Computed values

GaAl3N4 (Pm), interstitial Al / r²SCAN with HSE06 band edges / unpaired electron count at charge +3: 0.00 / unpaired electron count at charge +1: 0.00 / unpaired electron count at charge 0: 1 / unpaired electron count at charge -1: 0.00